Compound, Symmetry, Case, Theory, Remark, Result
isolated neutral Re–Bi diatomic system, -, "lowest electronic state found, head-on collision, by centre-of-mass energy", scalar-relativistic MP2, not checked against measurements, r_min at 300 eV 1.048 Å
cubic W, "Im-3m, #229", interstitial N diffusion, r2SCAN+rVV10 on rescaled r2SCAN geometries, the same calculation in r2SCAN missed its lab check on diffusivities, activation barrier for 3D migration neglecting zero-point vibrational energy 0.88 eV; activation energy for three-dimensional migration including r2SCAN zero-point energy 0.86 eV
reaction 29/4 NiSi2(s) + NiCp(NO)(g) → 1/4 Si3N4(s) + 33/4 NiSi(s) + 1/2 SiO2(s) + 5 SiC(s) + 5/2 H2(g), -, -, optB88-vdW//rev-vdW-DF2, "this method missed its lab check, putting depositions too far uphill", "reaction energy without zero-point or thermal corrections -11.86 eV; ΔG_rxn (200 °C, each gas at 1 bar) -12.43 eV; ΔG_rxn (300 °C, each gas at 1 bar) -12.44 eV; ΔG_rxn (400 °C, each gas at 1 bar) -12.45 eV"
adsorbed Mo cluster of size n = 5 on Ag(111), -, unreacted with the surface, RPBE, the same calculation in r2SCAN+rVV10 missed its lab check; rests on an intact structure that is metastable against reacting with the surface, energy of the heaped or upright form less the flat-lying form -0.95 eV
"(Mg, Si)-codoped w-Al0.75Sc0.25N with Mg on 2.08% and Si on 2.08% of cation sites", -, "stress-free, one quasi-random Al34Sc12SiMgN48 cell", DFT-HSE06, the same calculation in r2SCAN+rVV10 missed its lab check, optical dielectric constant normal to the c-axis 4.60; high-frequency relative permittivity ε∞ along c 4.80
β-Ga2O3, C2/m, "C on O's site, on the O site with 3 Ga neighbours at a mean 1.87 Å, net spin 1 μB at charge +1 and 0 μB at charge 0", DD-r2SCAN, "one charge is never the lowest (negative U); the host also self-traps holes; from an extrapolated curve; such barriers missed their lab check, and real ones can be far lower", "classical thermal barrier for hole capture from the 1D configuration-coordinate model, starting charge state 0 0.41 eV"
the reaction CH2N(CH)CHC* → CH2N(C)CHC* + H* on Ni-terminated δ-Ni2Si(100) (axes b < a < c), -, -, rev-vdW-DF2, this method missed its lab check, "forward barrier Ea,fwd, referenced to the adsorbed reactant 0.69 eV"
0.25 ML O(fcc)/Ir(111)-(2×2), -, "Mg atom (bonded to 6 C, and to O and Ir of the surface) of intact adsorbed MgCp2, coverage 0.98 per nm²", r2SCAN on r2SCAN+rVV10 geometries, "partly dissociated, with a bond stretched by over 18%", "net Bader charge of the magnesium atom in the ground state 1.65 e; QTAIM charge of Mg in the presence of the core hole, including the hole's charge 1.96 e; Bader electrons gained by the adsorbate upon core-hole creation (overestimates the charge transfer) 0.72"